RPBE run on Au2Na (Fd-3m) finished: near-Fermi-level density of states (DOS, window half-width ≈ 0.4 eV) = 0.257 states/eV per atom
DFT-r2SCAN run on ordered Sn0.4Si0.6 (R3m), P-on-Si substitution (site 4 of 6), P doping level: 16.7% finished: near-Fermi-level density of states (DOS, window half-width ≈ 0.4 eV) = 0.287 states/eV per atom
SevenNet-0 (machine-learned potential) run on cubic GaMn3 (Fm-3m) (remark: not the ground state) finished: volume per atom = 12 Å3/atom
DFT-PBEsol run on monoclinic HfO2, neutral O vacancy (4-fold site), periodic cell with 24 atoms finished: average outward breathing displacement of the defect's nearest neighbours = -0.003 angstrom, maximum host-atom displacement = 0.047 angstrom
PET-MAD-S 1.6 (machine-learned potential) run on Nb2Se3 (P21/m) finished: enthalpy of formation = -1.0 eV atom⁻¹
CHGNet 0.3.0 (machine-learned potential) run on chalcopyrite TlCuSe2(110) surface, film thickness 8.3 Å finished: surface formation energy = 0.1 J/m^2
r2SCAN+D4 run on rock-salt CsI(001) surface, film thickness 11.7 Å finished: conduction band minimum below the vacuum level = 1.1 eV; vs observed: CsI (Pm-3m): electron affinity 0.1 eV
DFT-PBEsol run on HfTiSi2 (Pmn21), (100) surface, 7.4 Å film finished: near-Fermi-level density of states (DOS, window half-width ≈ 0.2 eV) = 0.601 states/eV per atom
PBE+D3(BJ) run on ordered W0.5Mo0.5S2 (Cm), freestanding sheet, 2-layer finished: hole eff. mass (directional harmonic avg.) = 0.935 m_0
DFT-PBE run on TaNb3O8 (Cmmm) finished: cell length a = 7.004 angstrom, cell length b = 7.010 angstrom, unit-cell parameter c = 5.836 angstrom, mass per unit volume = 6.812 g cm⁻³, average nearest-neighbour interatomic distance = 2.027 angstrom, minimum nearest-neighbour distance = 2.017 angstrom
DFT-r2SCAN run on ZnSnSi2O6 (C2/c) finished: cell length a = 10.83 angstrom, cell length b = 9.609 angstrom, unit-cell parameter c = 5.440 angstrom, mass per unit volume = 4.200 g cm⁻³, average nearest-neighbour interatomic distance = 1.707 angstrom, lattice parameter β (conventional cell) = 110.1 °
PBE0@PBE run on Li4PCl(11-20) surface (R-3m), film thickness 6.3 Å finished: computed band gap = 2.6 eV
DFT (LDA) run on Mo3SeS5 (Cm) finished: hole eff. mass (directional harmonic avg.) = 0.679 m_0
PET-MAD-S 1.6 (machine-learned potential) run on SnZnAs2 (P3m1) finished: wavenumber of the lowest-lying optical phonon at the Brillouin zone centre (negative if imaginary) = 48.25 cm-1
PET-OMat-S (machine-learned potential) run on Ba4Pd8P3NSb4 (I4mm) (remark: doubtful: it relaxed to a cell whose proportions differ from the given one's by over 8%) finished: enthalpy of formation = -0.6 eV atom⁻¹
DFT-PBEsol run on Bi3SbS2Te4, sheet (remark: doubtful) finished: conduction band minimum below the vacuum level = 4.4 eV